Calculated properties

copper gallium sulfide (Cu3GaS4) (P-43m) was studied in r²SCAN, where its difference in reflectivity between polarization directions at a wavelength of 555 nm equals 0 points.
Within r²SCAN, Sr2TiWO6 (Fm-3m) is found to have a difference in reflectivity between polarization directions at a wavelength of 555 nm of 0 points.
CaSc4Se4I2 (P-3m1) was studied in r²SCAN+rVV10, where its difference in reflectivity between polarization directions at a wavelength of 555 nm equals 32 points.
Ca6Ta7N14 (R-3) (wavelength: 555, thickness: 200) was studied in GGA-PBEsol, where its difference in reflectivity between polarization directions at a wavelength of 555 nm equals 2 points.
Within r²SCAN, Sr3LaO4 (Pm-3m) is found to have a difference in reflectivity between polarization directions at a wavelength of 555 nm of 0 points.
Sc5HfTi2N8 (P2/m) was studied in r²SCAN, where its difference in reflectivity between polarization directions at a wavelength of 555 nm equals 1 points.
Within r²SCAN, magnesium hafnium zirconium nitride (MgHfZrN3) (C2/m) is found to have a difference in reflectivity between polarization directions at a wavelength of 555 nm of 9 points.
Ca3 I2 La1 S3 Se2 Y2 (R3m) was studied in r²SCAN+rVV10, where its difference in reflectivity between polarization directions at a wavelength of 555 nm equals 0 points.
Within r²SCAN+rVV10, Ba3NTe (Pm-3m) is found to have a difference in reflectivity between polarization directions at a wavelength of 555 nm of 0 points.
Within r²SCAN, N3 O1 Y4 (Pm-3m) is found to have a difference in reflectivity between polarization directions at a wavelength of 555 nm of 0 points.
Ac4 As1 S3 (I4/mmm) was studied in r²SCAN, where its difference in reflectivity between polarization directions at a wavelength of 555 nm equals 0 points.
Within r²SCAN+rVV10, KBa2HfTe5 (Cmcm) is found to have a difference in reflectivity between polarization directions at a wavelength of 555 nm of 12 points.
Within r²SCAN, Y2Sc3S6 (C2/m) is found to have a difference in reflectivity between polarization directions at a wavelength of 555 nm of 1 points.
Within r²SCAN, Ge4 Mo3 N9 (P-6m2) is found to have a difference in reflectivity between polarization directions at a wavelength of 555 nm of 2 points.
Within r²SCAN+rVV10, Ge3 S6 Te2 (Cccm) is found to have a difference in reflectivity between polarization directions at a wavelength of 555 nm of 9 points.
C1 Hf3 Mg1 N3 (Pm-3m) was studied in r²SCAN, where its difference in reflectivity between polarization directions at a wavelength of 555 nm equals 0 points.